DFT results

NiZnAl₄(110) slab (I4₁/amd, #141), nonmagnetic calculation / r²SCAN / electron work function: 4.5 eV
KBa₂O(011) slab (Cmme, #67) / r2SCAN+rVV10 / electron work function: 2.5 eV
HfCrB₄(010) slab (Cmmm, #65) / GGA-PBEsol / electron work function: 4.5 eV
Sr₃Ag₆Cd₅(123) slab (Immm, #71) / r²SCAN / electron work function: 3.3 eV
Nb₃Ga₂(211) slab (P4/mbm, #127) / r²SCAN / electron work function: 4.3 eV
HfTaAs(112) slab (Pnma, #62) / r²SCAN / electron work function: 3.9 eV
DyFe5B2 (Immm), (013) surface / r²SCAN / electron work function: 3.8 eV
Ca₂AgGa₇(112) slab (P-4m2, #115) / r²SCAN / electron work function: 4.0 eV
CsCl-type LiAl(110) slab / r²SCAN / electron work function: 3.5 eV
Ca₂Ag₅(101) slab (Ibam, #72) / r²SCAN / electron work function: 3.4 eV
wurtzite TlAs(10-10) slab / r²SCAN / electron work function: 4.8 eV
Li₄Sn(01-15) slab (R-3m, #166) / r²SCAN / electron work function: 3.1 eV